| formula | symmetry | functional | calculated smallest valence-to-conduction band gap at the same k-point [eV] |
|---|---|---|---|
| rhodochrosite (MnCO3) | - | PBEsol | 2.187 |
| Sc2SeTe2 | R3m | r²SCAN0 | 2.846 |